Calculated properties

Crystal; Case; Functional; Remark; Result
gaseous AlMe2(NSi2H6); name: (disilylamido)dimethylaluminium; binary-encounter-Bethe (BEB) theory on G0W0 levels//ωB97X-D3(BJ); not checked against measurements; "total electron-impact ionization cross section at 100 eV 19.3 Å²; total electron-impact ionization cross section at 200 eV 14.6 Å²; total electron-impact ionization cross section at 500 eV 8.26 Å²; total electron-impact ionization cross section at 1000 eV 4.93 Å²"
hydroxylated α-Al2O3(0001), with 15.3 bridging OH per nm²; "C atom (in C6H14O3V; bonded to 3 H and C; one of 4 alike) of the adsorbed product of the step O-H* + VO(OiPr)3 → O-VO(OiPr)2* + iPrOH, coverage 0.73 per nm²"; r2SCAN on r2SCAN+rVV10 geometries; the product may have lower forms; "ground-state q_Bader(C) 0.04 e; Bader charge of C with the core hole (hole charge included) -1.10 e; number of electrons gained by the adsorbate on core-hole formation from Bader analysis, which overestimates the charge transfer 0.15; highest minus lowest initial-state C 1s core-level shift (CLS) among like atoms 0.27 eV"
Hf/N-terminated HfN(100) with adsorbed Hf(NH2)F3; -; rev-vdW-DF2; -; "net charge of the adsorbed species by Bader analysis -0.68 e; work function change upon adsorption at one adsorbate per 1.03 nm² -0.15 eV; highest adsorbate normal-mode frequency (harmonic approximation) 3435 cm⁻¹"
pre-reaction complex of the gas-phase protolysis Al(NH2)2Cl + NH3 → Al(NH2)3 + HCl; singlet; PBE0-D3(BJ)//ωB97X-D3(BJ); not checked against measurements; enthalpy relative to the separated reactants at 298 K -103.5 kJ mol⁻¹